Relaxed structures from a DFT study of K on Zn's site in MgZn7Se8 (F-43m)

They can include metastable forms and reference structures, such as a clean host or a free molecule. Learned potentials proposed many of the starting structures, and made any amorphous part.

A periodic cell (KMg4Se32Zn27, charge -1), relaxed in DD-RSH-CAM:
64
Lattice="0 11.4043 0 -11.4043 0 0 0 0 11.4043" pbc="T T T"
Zn -0.026 5.7 0.001
Zn -5.705 11.38 0
Se -9.956 1.449 1.437
Se -4.263 1.38 1.374
Se -7.154 4.252 1.437
Se -1.401 4.259 1.39
Se -10.025 7.142 1.374
Se -4.25 7.155 1.438
Se -7.146 10.004 1.39
Se -1.447 9.958 1.435
Zn -8.558 -0.001 2.841
Zn -5.678 2.806 2.788
Zn -0.001 2.847 2.841
Zn -8.598 5.728 2.789
Zn -2.813 5.691 2.805
Zn -5.713 8.592 2.805
Zn -0.005 8.553 2.841
Zn -2.852 11.4 2.841
Se -4.061 4.064 4.051
Se -7.341 7.345 4.05
Se -7.156 1.456 4.234
Se -9.949 4.25 4.234
Se -1.449 7.156 4.24
Se -4.249 9.957 4.241
Se -1.39 1.385 4.25
Se -10.021 10.016 4.251
Mg -5.702 0.008 5.689
Zn -8.632 2.774 5.702
Zn -2.801 2.812 5.67
Mg -11.398 5.704 5.689
Zn -8.593 8.605 5.67
Zn -2.827 8.579 5.712
Zn -0.027 11.379 5.693
K -5.839 5.568 5.75
Se -10.046 1.359 7.131
Se -4.244 1.456 7.142
Se -1.446 4.254 7.142
Se -9.95 7.161 7.143
Se -7.152 9.96 7.142
Se -1.41 9.995 7.136
Se -4.105 7.301 7.291
Se -7.474 3.931 7.464
Zn -8.554 0.001 8.543
Zn -2.853 0.001 8.546
Zn 0 2.851 8.543
Zn -0.001 8.552 8.546
Zn -5.706 2.781 8.616
Zn -8.625 5.7 8.617
Zn -2.813 5.729 8.574
Zn -5.676 8.592 8.574
Se -1.451 1.45 9.944
Se -4.244 4.251 9.942
Se -7.154 7.162 9.942
Se -9.956 9.954 9.944
Se -7.141 1.366 10.027
Se -10.04 4.264 10.027
Se -1.398 7.144 9.999
Se -4.262 10.007 9.999
Mg 0.001 0.002 11.39
Zn -2.853 2.847 11.396
Zn -8.555 2.851 11.391
Mg -5.702 5.703 11.389
Zn -8.558 8.553 11.397
Zn -2.852 8.554 11.398

A periodic cell (KMg4Se32Zn27, net moment 1 μB), relaxed in DD-RSH-CAM:
64
Lattice="0 11.4043 0 -11.4043 0 0 0 0 11.4043" pbc="T T T"
Zn -5.738 0.009 0
Zn -11.397 5.665 -0.001
Mg -5.71 5.693 0.002
Zn -2.858 8.545 0.036
Se -9.968 1.435 1.431
Se -4.278 1.38 1.389
Se -7.174 4.228 1.415
Se -1.414 4.249 1.378
Se -10.025 7.125 1.387
Se -4.261 7.141 1.449
Se -7.154 9.991 1.376
Se -1.451 9.952 1.445
Zn -5.736 2.793 2.798
Zn -0.019 2.826 2.829
Zn -2.853 5.637 2.8
Zn -8.612 5.665 2.795
Zn -0.02 8.532 2.841
Zn -5.765 8.552 2.798
Zn -8.576 11.384 2.829
Zn -2.871 11.382 2.841
Se -4.167 4.086 4.093
Se -7.324 7.241 4.085
Se -7.179 1.419 4.229
Se -1.417 1.379 4.245
Se -9.984 4.223 4.229
Se -1.479 7.121 4.238
Se -4.282 9.923 4.239
Se -10.025 9.988 4.245
Zn -2.853 2.792 5.644
Zn -8.612 8.551 5.644
Zn -2.723 8.679 5.637
Zn -11.386 0.019 5.666
Mg -5.708 0.006 5.686
Zn -8.584 2.818 5.689
Mg -11.396 5.695 5.686
K -5.412 6.004 5.895
Se -10.002 1.399 7.12
Se -4.26 1.443 7.144
Se -1.469 4.235 7.112
Se -9.959 7.142 7.144
Se -7.166 9.931 7.112
Se -7.263 4.139 7.211
Se -1.364 10.039 7.153
Se -3.8 7.6 7.626
Zn -2.853 0.03 8.547
Zn -5.766 2.807 8.543
Zn -0.01 2.838 8.527
Zn -8.596 5.636 8.544
Zn -11.372 8.55 8.546
Zn -8.564 11.392 8.526
Zn -2.734 5.597 8.678
Zn -5.802 8.668 8.679
Se -1.452 1.454 9.947
Se -4.284 4.223 9.943
Se -7.179 7.119 9.942
Se -9.949 9.95 9.946
Se -7.154 1.384 9.977
Se -10.019 4.249 9.978
Se -1.384 7.158 10.019
Se -4.245 10.021 10.021
Zn -8.574 2.828 11.38
Zn -2.87 2.83 11.399
Zn -8.572 8.534 11.399
Mg -0.007 11.396 11.385

A periodic cell (KMg4Se32Zn27, charge -1), relaxed in HSE06:
64
Lattice="0 11.4043 0 -11.4043 0 0 0 0 11.4043" pbc="T T T"
Zn -8.557 2.84 0
Zn -2.85 2.838 -0.001
Mg -5.702 5.693 0
Zn -8.557 8.545 0.002
Zn -2.852 8.545 0.001
Se -4.263 1.374 1.379
Se -1.386 4.252 1.38
Se -10.044 7.13 1.359
Se -7.14 10.032 1.36
Se -9.948 1.447 1.454
Se -7.16 4.23 1.461
Se -4.238 7.151 1.461
Se -1.456 9.941 1.451
Zn -5.675 2.785 2.806
Zn -0.003 2.838 2.846
Zn -8.631 5.703 2.775
Zn -2.799 5.666 2.809
Zn -0.001 8.545 2.849
Zn -5.709 8.617 2.778
Zn -8.557 11.389 2.848
Zn -2.851 11.394 2.846
Se -7.471 7.463 3.931
Se -4.049 4.037 4.055
Se -7.165 1.445 4.237
Se -9.944 4.226 4.237
Se -1.456 7.154 4.241
Se -4.237 9.935 4.241
Se -1.4 1.389 4.258
Se -10.04 10.029 4.263
K -5.827 5.752 5.562
Zn -0.022 0.002 5.699
Zn -8.601 2.785 5.728
Zn -2.809 2.799 5.691
Mg -11.398 5.693 5.698
Zn -8.625 8.615 5.695
Zn -2.81 8.577 5.732
Mg -5.701 11.396 5.698
Se -10.023 1.376 7.141
Se -1.392 10.004 7.139
Se -4.237 1.444 7.164
Se -1.453 4.234 7.16
Se -9.945 7.154 7.166
Se -7.159 9.936 7.163
Se -4.087 7.302 7.319
Se -7.357 4.03 7.364
Zn -5.713 2.798 8.597
Zn -0.004 2.839 8.554
Zn -8.597 5.668 8.607
Zn -2.82 5.709 8.585
Zn -0.003 8.546 8.554
Zn -5.674 8.576 8.596
Zn -8.557 11.394 8.552
Zn -2.85 11.392 8.555
Se -1.457 1.445 9.945
Se -4.238 4.23 9.949
Se -7.163 7.155 9.949
Se -9.949 9.938 9.944
Se -7.146 1.391 10.001
Se -10.018 4.25 10.012
Se -1.407 7.135 9.996
Se -4.262 10.002 10.009
Zn -5.705 0.003 11.379
Zn -0.022 5.692 11.378
Mg -11.402 11.396 11.4

A periodic cell (KMg4Se32Zn27, charge -1), relaxed in DD-RSH-CAM with forces of up to 0.14 eV/Å left:
64
Lattice="0 11.4043 0 -11.4043 0 0 0 0 11.4043" pbc="T T T"
Zn -8.554 2.842 0.001
Zn -2.85 2.838 0
Zn -8.556 8.544 0.004
Zn -2.853 8.544 0.002
Se -9.954 1.44 1.448
Se -4.264 1.375 1.38
Se -1.388 4.253 1.383
Se -10.046 7.127 1.356
Se -1.447 9.947 1.444
Se -7.137 10.033 1.359
Se -7.149 4.24 1.455
Se -4.247 7.142 1.455
Zn -5.677 2.788 2.809
Zn -0.002 2.84 2.848
Zn -8.628 5.704 2.778
Zn -2.801 5.669 2.812
Zn -11.403 8.544 2.849
Zn -5.709 8.615 2.781
Zn -8.556 11.388 2.849
Zn -2.853 11.393 2.848
Se -7.452 7.444 3.951
Se -4.059 4.049 4.064
Se -7.157 1.437 4.245
Se -9.95 4.235 4.248
Se -1.449 7.146 4.248
Se -1.401 1.39 4.258
Se -4.247 9.94 4.251
Se -10.042 10.031 4.266
K -5.83 5.759 5.564
Zn -0.025 0.004 5.702
Zn -8.598 2.788 5.726
Zn -2.812 2.802 5.692
Mg -11.398 5.695 5.697
Zn -8.622 8.613 5.696
Zn -2.814 8.572 5.729
Mg -5.701 11.396 5.698
Se -10.021 1.377 7.14
Se -1.396 10.001 7.139
Se -4.245 1.436 7.157
Se -1.445 4.242 7.153
Se -9.95 7.144 7.158
Se -7.149 9.941 7.154
Se -4.101 7.291 7.305
Se -7.347 4.043 7.352
Zn -5.711 2.802 8.593
Zn -0.002 2.839 8.553
Zn -8.594 5.671 8.604
Zn -2.825 5.708 8.58
Zn -0.002 8.544 8.552
Zn -5.677 8.572 8.592
Zn -8.555 11.393 8.55
Zn -2.85 11.391 8.555
Se -7.146 1.393 10
Se -1.451 1.439 9.952
Se -4.245 4.238 9.957
Se -10.017 4.251 10.011
Se -7.156 7.148 9.957
Se -1.409 7.134 9.994
Se -9.955 9.944 9.951
Se -4.264 9.999 10.006
Zn -5.703 0.004 11.376
Mg -5.701 5.694 11.403
Zn -0.025 5.69 11.376
Mg -11.402 11.397 11.399
